First-principles data

## Nb_3 on single-layer MoSe2, best structure from the search, no reaction with the substrate
rev-vdW-DF2 results
remark: the same calculation in r2SCAN+rVV10 missed its lab check; rests on an intact structure that is metastable against reacting with the surface; the program warned about an electronic state
energy to detach one atom as an isolated adatom: 3.34 eV

## Ag_3 cluster on Mo(110) with a 1/2 ML (2×1) O overlayer in threefold hollows, best structure from the search, no reaction with the substrate
PBEsol results
remark: the same calculation in r2SCAN+rVV10 missed its lab check; rests on an intact structure that is metastable against reacting with the surface
energy to detach one atom as an isolated adatom: 0.33 eV

## Mg_4 cluster on the clean wurtzite ZnO(10-10) surface, best structure from the search, no reaction with the substrate
PBEsol results
remark: the same calculation in r2SCAN+rVV10 missed its lab check; a larger cell may hold a lower, longer shape; rests on an intact structure that is metastable against reacting with the surface; the flat form isn't level
energy to detach one atom as an isolated adatom: -0.49 eV

## Sn_5 cluster on W(110) with a 1/2 ML (2×1) O overlayer in threefold hollows, best structure from the search, no reaction with the substrate
r²SCAN+rVV10 results
remark: this method missed its lab check; a larger cell may hold a lower, longer shape; the flat form isn't level
energy to detach one atom as an isolated adatom: 0.08 eV

## supported Zn_5 cluster on bare RuAl(110), best structure from the search, no reaction with the substrate
PBEsol results
remark: the same calculation in r2SCAN+rVV10 missed its lab check; a larger cell may hold a lower, longer shape
energy to detach one atom as an isolated adatom: 0.31 eV

## Ag_4 supported on β-Si3N4 (10-10) with 4.5 NH2 per nm² and 4.5 NH per nm², best structure from the search, no reaction with the substrate
r²SCAN+rVV10 results
remark: this method missed its lab check; may include a change of the surface itself
energy to detach one atom as an isolated adatom: 1.76 eV

## niobium cluster containing 6 atoms on alpha-cristobalite SiO2(101), single silanol density 4.9 per nm², best structure from the search, no reaction with the substrate
rev-vdW-DF2 results
remark: the same calculation in r2SCAN+rVV10 missed its lab check; may include a change of the surface itself; rests on an intact structure that is metastable against reacting with the surface
energy to detach one atom as an isolated adatom: 4.68 eV